Experiment gives unstrained NbKO3 (orthorhombic, Amm2) a thermal conductivity of 4 W/(m K). Within PBEsol, rhombohedral NbKO3 ((10-10) in-plane biaxial strain of +0.5%) is found to have a min. optical phonon freq. at Γ (imag. as negative) of 151.8 cm⁻¹, a directionally averaged lattice thermal conductivity κ_L at 300 K of 8.028 W m-1 K-1, a phonon thermal conductivity perpendicular to the c-axis at 300 K of 8.196 W m-1 K-1, a lattice contribution to the c-axis thermal conductivity at 300 K of 7.692 W m-1 K-1 and a Tr(κ_L)/3 at 300 K with zero isotopic mass variance of 8.069 W m-1 K-1.
Within PET-MAD-S 1.6 (machine-learned potential), La2RhCuC in P4/mmm is found to have a min. optical phonon freq. at Γ (imag. as negative) of 22.35 cm⁻¹.
CuAgY in I4mm, no. 107 was studied in HSE06, where its min. optical phonon freq. at Γ (imag. as negative) equals 109.1 cm⁻¹.
Sb2SSeTe in P21/m (+1% biaxial strain in the (010) plane) was studied in MACE-MPA-0+D3(BJ) (machine-learned potential), where its min. optical phonon freq. at Γ (imag. as negative) equals 49.97 cm⁻¹.
Within r2SCAN, MgCdS2 in R3m (at 3 GPa) is found to have a min. optical phonon freq. at Γ (imag. as negative) of 59.18 cm⁻¹, a directionally averaged lattice thermal conductivity κ_L at 300 K of 10.59 W m-1 K-1, a phonon thermal conductivity perpendicular to the c-axis at 300 K of 12.03 W m-1 K-1, a lattice contribution to the c-axis thermal conductivity at 300 K of 7.718 W m-1 K-1 and a Tr(κ_L)/3 at 300 K with zero isotopic mass variance of 10.92 W m-1 K-1.
Within r2SCAN, KAg2VO4 in I-42m is found to have a min. optical phonon freq. at Γ (imag. as negative) of 19.93 cm⁻¹.
Within PET-OMat-S (machine-learned potential), AgLaSrSeTe2 in Cmcm, no. 63 is found to have a min. optical phonon freq. at Γ (imag. as negative) of 38.43 cm⁻¹.
Cu2Au2La in I4/mmm, no. 139 was studied in PET-OMat-S (machine-learned potential), where its min. optical phonon freq. at Γ (imag. as negative) equals 41.82 cm⁻¹.